Simulation summary

| Formula | Space group | Theory | Result |
|---|---|---|---|
| La3RhGa3Si2 | P-62m | DFT-r2SCAN | plasma frequency 2.60 eV; root-mean-square Fermi velocity 4.18 ×10⁵ m/s; resistivity–mean free path product (ρλ) 32.4 ×10⁻¹⁶ Ω m²; minimum unscreened plasma frequency 2.26 eV; maximum Drude plasma frequency 3.16 eV; electrical resistivity times electron mean free path (ρ·λ) for transport along the best axis 20.1 ×10⁻¹⁶ Ω m² |
| RbZnPuSe3 | Cmcm | r2SCAN+rVV10 | ΔH_f -1.50 eV atom⁻¹ |
| AgAu2O4 | I41/a | DFT-r2SCAN | elastic stiffness C16 10.7 GPa |
| Sc2Ru4Ga3 | C2/m | DFT-r2SCAN | mean atomic volume 15.1 Å³/atom |